Computed values

TaNb5C3 (space group R3) by PET-MAD-S 1.6 (machine-learned potential) → C44 42.02 GPa, isotropic Poisson ratio (VRH) 0.353, aggregate compressional wave velocity VP 5.810 km s⁻¹, transverse wave speed cT in a polycrystalline solid 2.771 km s⁻¹, elastic Debye temperature θD 384.1 K
La2YF3At6 (space group Cm) by rVV10 → directional harmonic mean hole mass ⟨1/mh*⟩⁻¹ 0.479 m_e, G_VRH 13.60 GPa, Young's modulus E in the Hill approximation 35.43 GPa, maximum phonon frequency at Γ (simulation cell) 258.9 1/cm, alloy formation enthalpy from the R3m parent compounds LaFAt2 and YFAt2 3.590 meV per atom, isotropic Poisson ratio (VRH) 0.303
TiSnPtSe6 (space group P312) by rVV10 → average volume per atom 25 Å3/atom
BaPdInZn2 (space group I4mm), in the BaPdInSn2 lattice by SG4 → electronic density of states near the Fermi level (within about 0.2 eV) 0.706 states/eV per atom